1. gas-phase dissociation HfCp2Br2⁻ → HfCp2Br + Br⁻: ωB97M-V//ωB97X-D3(BJ) (remark: not checked against measurements) ΔE_diss(0 K) 1.50 eV
2. 4H-SiC (P63mc), P interstitial defect (P_i), 4H phase, 1 × 10^20 cm^-3 of defects with charge +3, ignoring phonon scattering by free carriers: HSE06 (partly with r2SCAN force constants) + T-matrix and Boltzmann transport (remark: the same calculation in r2SCAN missed its lab check on dopants that give free carriers; the defect's scattering is probably a little low; from a small supercell, whose images affect the defect strongly) mean inverse phonon lifetime at 2 THz from defect-induced force-constant changes alone 0.059 ns⁻¹, mean inverse phonon lifetime at 3 THz from defect-induced force-constant changes alone 0.34 ns⁻¹, mean inverse phonon lifetime at 4 THz from defect-induced force-constant changes alone 1.3 ns⁻¹, mean inverse phonon lifetime at 6 THz from defect-induced force-constant changes alone 11 ns⁻¹, mean inverse phonon lifetime at 8 THz from defect-induced force-constant changes alone 120 ns⁻¹, mean inverse phonon lifetime at 12 THz from defect-induced force-constant changes alone 170 ns⁻¹
3. the gas-phase dissociative ionization e⁻ + Ga(MeCp)Me → GaMe + MeCp⁺ + 2 e⁻: ωB97M-V//ωB97X-D3(BJ) (remark: not checked against measurements; a ground state's spin is unsure) 0 K thermochemical threshold energy 9.11 eV
4. β-Si3N4, Si self-interstitial (Si_i), charge +3, spin 1/2, about Cs symmetry, nucleus: N with 3 Si at 1.74 to 1.76 Å, 1.74 Å from the atom with the most spin: PBEsol on HSE06 geometries isotropic ¹⁴N hfcc 8.45 MHz, axial part b of the ¹⁴N hyperfine interaction (A∥ = a_iso + 2b) 7.85 MHz, ¹⁴N quadrupole coupling constant e²qQ/h -1.51 MHz, integrated spin magnetization in the atom's Voronoi volume 0.143 electrons
5. 180° domain wall on the (21-30) plane in wurtzite ZnO, array of kinks spaced 2.5 cells apart on an IDB*, wall moves as the kinks move, -4% equibiaxial strain in the (0001) plane: GGA-PBEsol (remark: not checked against measurements) domain wall formation energy per unit area 232.6 mJ/m², Peierls barrier of the domain wall per unit area 144.7 mJ/m², polarisation change across the domain wall 207.0 μC/cm2
6. CH2CHCHCHO(a) → CH2CHCHCO(a) + H(a) on the Rh(111) facet: rev-vdW-DF2 (remark: this method missed its lab check) transition-state energy relative to the adsorbed reactant 0.29 eV
7. the reaction SiClOC(CH3)(CHC(CH3)(O))* → acac* + SiCl* on Si-terminated MnP-type RhSi(011) (axes b < a < c), acac: acetylacetonate: harmonic transition-state theory on r2SCAN+rVV10//rev-vdW-DF2 (remark: the same calculation in rev-vdW-DF2 missed its lab check on barriers) decadic logarithm of the forward rate coefficient in s⁻¹ at 200 °C -1.6, decadic logarithm of the forward rate coefficient in s⁻¹ at 300 °C 1.2, decadic logarithm of the forward rate coefficient in s⁻¹ at 400 °C 3.3, log10 of the backward rate constant in site⁻¹ s⁻¹ at 300 °C and unit coverages 10.0
8. an isolated pair of neutral P and V atoms, lowest electronic state found, spin-unrestricted: scalar-relativistic MP2 (remark: unlike r2SCAN's) net number of unpaired spins at a separation of 0.8 Å 0.00, net number of unpaired spins at a separation of 0.9 Å 2, net number of unpaired spins at a separation of 1 Å 2, net number of unpaired spins at a separation of 1.4 Å 2, net number of unpaired spins at a separation of 1.8 Å 0.00